The (101) surface of ruthenium zinc silicide Ru3ZnSi2 (P4/mmm) (t_film = 11.1 Å) was studied in r²SCAN, where its surface energy equals 2.47 J/m².

The (010) surface of MnFe2Co3 intermetallic (Cmmm) (t_film = 12.0 Å) was studied in r²SCAN, where its surface energy equals 2.18 J/m².

Within PET-OMAD-S (machine-learned potential), the (001) surface of Sc5ZrRu6 intermetallic (Immm) (t_film = 6.7 Å) is found to have a surface energy of 2.06 J/m².

Within N12, the (100) surface of cesium antimonide Cs2Sb (Pnma) (t_film = 16.0 Å) (remark: doubtful: it includes the strain energy of another functional's geometry) is found to have a surface energy of 0.12 J/m².

Within r²SCAN, the (11-20) surface of FeCo5Pd intermetallic (R3m) (t_film = 5.1 Å) (remark: doubtful: it includes the strain energy of another functional's geometry) is found to have a surface energy of 2.15 J/m².

The (010) surface of CrRu2 intermetallic (Pnma) (t_film = 8.0 Å) was studied in PBEsol, where its surface energy equals 3.12 J/m².

Within PBEsol, the (010) surface of zirconium ruthenium silicide Zr3Ru2Si4 (C2/m) (t_film = 4.0 Å) is found to have a surface energy of 2.19 J/m².

The (010) surface of Cd4HgSeTe4 (Cm) (4.5 Å film) was studied in HSE06, where its surface energy equals 0.17 J/m².

Within WC, a Cs2Li3At5(010) slab (C2/m) (t_film = 9.6 Å) (remark: doubtful: it includes the strain energy of another functional's geometry) is found to have a surface energy of 0.11 J/m².

The (010) surface of indium aluminum telluride InAlTe3 (Cc) (t_film = 19.3 Å) was studied in N12-SX (remark: doubtful: it includes the strain energy of another functional's geometry), where its surface energy equals 0.30 J/m².

Within PBEsol, the (001) surface of LaRhSi (P213) (6.3 Å film) is found to have a surface energy of 1.46 J/m².

Within PBEsol, the (100) surface of bismuth indium selenide BiInSe3 (Pnma) (t_film = 14.7 Å) is found to have a surface energy of 0.41 J/m².

The (101) surface of Mg2NbPd3 (P4/mmm) (5.6 Å film) was studied in PET-OMat-S (machine-learned potential), where its surface energy equals 1.48 J/m².

a Be2Zn3SSe4(100) slab (I-4m2) (t_film = 7.6 Å) was studied in PBEsol, where its surface energy equals 0.44 J/m².

Within r²SCAN, the (100) surface of ZrAu2 intermetallic (I4/mmm) (t_film = 8.9 Å) is found to have a surface energy of 1.87 J/m².

Within r2SCAN+SOC, the (110) surface of gold oxide AuO (I41/a) (t_film = 12.0 Å) (remark: doubtful: it includes the strain energy of another functional's geometry) is found to have a surface energy of 0.75 J/m².

Within PET-OMat-S (machine-learned potential), the (110) surface of V2MoFe intermetallic (Fm-3m) (t_film = 6.2 Å) is found to have a surface energy of 2.72 J/m².

Within HSE06, the (101) surface of Y3Rh2Sn intermetallic (P4/mmm) (t_film = 9.7 Å) (remark: doubtful: it includes the strain energy of another functional's geometry) is found to have a surface energy of 1.34 J/m².

The (110) surface of potassium lithium indium arsenide K2LiInAs2 (Cmce) (t_film = 9.9 Å) was studied in r²SCAN, where its surface energy equals 0.50 J/m².

The (100) surface of Ca3Y intermetallic (P4/nmm) (t_film = 9.4 Å) was studied in HISS (remark: doubtful: it includes the strain energy of another functional's geometry), where its surface energy equals 0.63 J/m².

Within r²SCAN, the (100) surface of barium iridium arsenide BaIr2As2 (I4/mmm) (t_film = 8.1 Å) is found to have a surface energy of 0.82 J/m².

Within r²SCAN, the (010) surface of Ca2ZrSnS6 (P21/c) (7.0 Å film) (remark: doubtful: it includes the strain energy of another functional's geometry) is found to have a surface energy of 0.61 J/m².

Within WC, the (11-20) surface of BaAuSn intermetallic (P-6m2) (t_film = 7.3 Å) (remark: doubtful: it includes the strain energy of another functional's geometry) is found to have a surface energy of 0.88 J/m².

The (11-20) surface of SrHgPb intermetallic (P63mc) (t_film = 5.0 Å) was studied in HSE06 (remark: doubtful: it includes the strain energy of another functional's geometry), where its surface energy equals 0.62 J/m².

Within HSEsol+SOC, the (11-20) surface of RbMgIrCl6 (P312) (6.3 Å film) (remark: doubtful: it includes the strain energy of another functional's geometry) is found to have a surface energy of 0.37 J/m².

Within HSE06, a Ga3Al2As3Sb2(010) slab (Cm) (t_film = 4.1 Å) is found to have a surface energy of 0.50 J/m².

a MgZn5Se4Te2(10-10) slab (P31m) (t_film = 6.2 Å) was studied in PBEsol, where its surface energy equals 0.34 J/m².

The (001) surface of NiCu8 intermetallic (I4/mmm) (t_film = 5.3 Å) was studied in AM05 (remark: doubtful: it includes the strain energy of another functional's geometry), where its surface energy equals 2.27 J/m².

a Cs3BAs2(110) slab (C2/c) (t_film = 20.2 Å) was studied in r2SCAN+SOC (remark: doubtful: it includes the strain energy of another functional's geometry), where its surface energy equals 0.19 J/m².

The (100) surface of strontium copper chromium arsenide SrCuCrAs2 (I-4m2) (t_film = 6.0 Å) was studied in WC (remark: doubtful: it includes the strain energy of another functional's geometry), where its surface energy equals 1.21 J/m².

Within LDA, a Lu2S2Te(010) slab (Immm) (t_film = 10.4 Å) (remark: doubtful: it includes the strain energy of another functional's geometry) is found to have a surface energy of 0.53 J/m².

The (100) surface of uranium bismuth telluride UBiTe (P4/nmm) (t_film = 4.3 Å) was studied in vdW-DF2 (remark: doubtful: it includes the strain energy of another functional's geometry), where its surface energy equals 0.21 J/m².